{"compound": "the reaction Mo(NH3)(PF3)* → Mo(NH2)(PF3)* + H* on Mo/N-terminated β-Mo2N(001)", "method": "r²SCAN+rVV10//rev-vdW-DF2", "remark": "the same calculation in rev-vdW-DF2 missed its lab check", "activation barrier from the adsorbed reactant [eV]": 0.83}
{"compound": "surface reaction CH3CH2OH_ads → CH3CH2O_ads + H_ads on single-crystal Ni(111)", "method": "rev-vdW-DF2", "O-H distance in the transition state (breaking bond) [Å]": 1.51, "magnitude of the transition state's imaginary frequency (rigid slab) [cm-1]": 884, "net Bader charge on the adsorbate in the transition state [e]": -0.37, "zero-point correction to the forward barrier [eV]": -0.23}
{"compound": "Mn5Si3-type Zr5Si3", "space_group": "P63/mcm", "system": "r2SCAN structure", "method": "r2SCAN meta-GGA", "ballistic conductance per area (across the (0001) plane) [×10¹⁵ S/m²]": 0.339, "ballistic conductance per area (across the (10-10) plane) [×10¹⁵ S/m²]": 0.235, "ballistic conductance per area (across the (11-20) plane) [×10¹⁵ S/m²]": 0.236, "ballistic conductance per area (across the (10-11) plane) [×10¹⁵ S/m²]": 0.320}
{"compound": "Rh(CH2CHCH)(CO)2(ads) → Rh(CO)2(ads) + CH2CHCH(ads) on O-covered Rh(111), initial O coverage 9.9 atoms nm⁻²", "system": "1.01 nm² cell", "method": "optB88-vdW//rev-vdW-DF2", "remark": "the same calculation in rev-vdW-DF2 missed its lab check on clean surfaces' barriers; the layer rearranges into a higher form than its reference, and a lower one may exist; the search may have missed a lower arrangement of the layer", "activation barrier from the adsorbed reactant [eV]": 1.43, "reverse activation barrier from the separately adsorbed products [eV]": 1.56}
{"compound": "orthorhombic WB", "system": "r2SCAN structure, axes c < a < b", "method": "HSE06 hybrid DFT", "ballistic conductance per area (across the (111) plane) [×10¹⁵ S/m²]": 1.03}
{"compound": "(La, Ta):Hf0.5Zr0.5O2, antipolar orthorhombic Pbca, La/(all cations) = 12.5%, Ta/(all cations) = 12.5%", "system": "stress-free, one quasi-random Hf12Zr12La4Ta4O64 cell", "method": "DFT-LDA", "remark": "not checked against measurements", "shortest edge of the pseudocubic cell [Å]": 5.036, "middle edge of the pseudocubic cell [Å]": 5.078, "longest edge of the pseudocubic cell [Å]": 5.226}
{"compound": "the reaction Mo(CH3)Cl2* → MoCl2* + CH3* on Mo(110)", "method": "r²SCAN+rVV10//rev-vdW-DF2", "remark": "the same calculation in rev-vdW-DF2 missed its lab check", "activation barrier from the adsorbed reactant [eV]": 0.04}
{"compound": "amorphous Al2O3 on an amorphous InGaZnO4 substrate", "system": "Ga atom (bonded to 4 O at 1.88 to 2.15 Å and 1 N at 2.04 Å; bonded to the added N; 1.1 Å into the amorphous InGaZnO4 from the interface) at an O vacancy with added N (charge +1; 0.1 Å into the amorphous InGaZnO4 from the interface) in a stack", "method": "r²SCAN ΔSCF on HSE06 geometries", "remark": "atoms' shifts narrowly missed their lab check; one small model of the interface; includes a wider rearrangement of the stack", "core-level Ga 2p binding-energy shift (relative to the mean line inside the amorphous InGaZnO4 without the defect) [eV]": 0.45}
{"compound": "ZnO (P63mc) with Mo on 2.08% of the Zn sites (8.8×10²⁰ cm⁻³)", "system": "periodic array of neutral dopants, at the undoped r2SCAN lattice, no spin-orbit coupling", "method": "TASK on r²SCAN geometries", "remark": "the same calculation in HSE06 missed its lab check; the Fermi level is uncertain", "Fermi level above the valence band edge [eV]": 3.375, "rise of the absorption edge [eV]": 1.487}
{"compound": "PbZrO3", "space_group": "Pbam", "system": "Cd on Pb's site, on the 4h site with 8 O neighbours at a mean 2.73 Å", "method": "r²SCAN with HSE06 band edges", "remark": "may be too deep; the host's gap is unsure", "transition level above valence band (0/-2) [eV]": 3.07, "transition level below conduction band (0/-2) [eV]": 0.79}
{"compound": "SiO2 on Si(001) (model 2)", "system": "Si atom (bonded to 3 O at 1.64 to 1.65 Å and 1 Si at 2.49 Å; 1.4 Å from the defect's centre; 4.1 Å into the amorphous SiO2 from the interface) at an O vacancy (charge 0; 5.2 Å into the amorphous SiO2 from the interface) in a stack", "method": "PBEsol ΔSCF on HSE06 geometries", "remark": "atoms' shifts narrowly missed their lab check; one small model of the interface; the frozen core made Si's shifts 12% too large in test molecules", "core-level Si 2p binding-energy shift (relative to the same atom without the defect) [eV]": -0.61, "initial-state part of the Si 2p shift (relative to the same atom without the defect) [eV]": -0.10, "final-state (screening) part of the Si 2p shift (relative to the same atom without the defect) [eV]": -0.51}
{"compound": "a Ga dangling bond (backed by three N) near the interface of Si3N4 on the polar faces of Al0.25Ga0.75N", "system": "0.6 Å into the Al0.25Ga0.75N from interface 1, the metal face, (0001), of Al0.25Ga0.75N against Si3N4, total charge 0, reaction: Ga• + H2 → Ga-H + H", "method": "r2SCAN meta-GGA", "remark": "one path at one site in one model; the released atom ends up bonded, not free; an end point may not be fully relaxed; more than one step, with one saddle converged; the path dips below its start; not checked against measurements", "forward barrier [eV]": 0.29}